The C-Ga pair (C_O–Ga_Si) in alpha-quartz silicon(IV) oxide (charge -1, spin 1, about C1 symmetry, nucleus: O with 2 Si at 1.62 to 1.63 Å, 2.75 Å from the atom with the most spin) was studied in DD-PBE0 on HSE06 geometries, where its ¹⁷O A_iso equals -1.60 MHz, its uniaxial hyperfine constant b of the oxygen-17 nucleus (A∥ = a + 2b) equals -1.55 MHz, its e²qQ/h for ¹⁷O equals -5.04 MHz and its spin density integrated over the atom's Voronoi cell equals 0.021 electrons.
F incorporated on the O sublattice in baddeleyite-type hafnium(IV) oxide (charge 0, spin 1/2, on the O site with 3 Hf at a mean 2.08 Å, about C1 symmetry, nucleus: O with 4 Hf at 2.12 to 2.28 Å, 2.13 Å from the atom with the most spin) was studied in PBEsol on HSE06 geometries, where its ¹⁷O A_iso equals -1.10 MHz, its uniaxial hyperfine constant b of the oxygen-17 nucleus (A∥ = a + 2b) equals -6.07 MHz, its e²qQ/h for ¹⁷O equals 0.33 MHz and its spin density integrated over the atom's Voronoi cell equals 0.077 electrons.